NbIrCo2 (#123), +1.6% biaxial strain in the (110) plane, other dimensions held
functional: LDA
mean density of states in a window of roughly ±0.2 eV centred on EF: 0.881 states/eV per atom
average Fermi velocity: 3.101 10⁵ m/s
E_strained − E_unstrained: 13.48 meV per atom
mean in-plane stress σ∥ (positive = tensile): 10.50 GPa

LuZnPO (R-3m), -2.4% uniaxial strain along [1-100], other dimensions held
functional: PBEsol
remark: without LO-TO splitting
highest-frequency Γ mode without LO–TO splitting: 483 cm^-1

RbKAuP (P21/m)
functional: PET-OMat-S (machine-learned potential)
atomic volume: 31 Å3/atom

SrNi2Al (R-3m)
functional: LDA
formation enthalpy: -0.4 eV atom⁻¹